According to rev-vdW-DF2, an ordered monolayer of the thiol C12H10S (R-SH → RS* + ½ H2, R = biphenyl-4-yl) on bare Cu(100) (5.26 molecules per nm², 2 per cell) (remark: not checked against measurements; without the metal adatoms that real thiolates bind) has a reaction energy per molecule (from the uncoated surface and the gas, negative if favourable) of -1.95 eV and a reaction energy per area (from the uncoated surface and the gas, negative if favourable) of -10.3 eV/nm².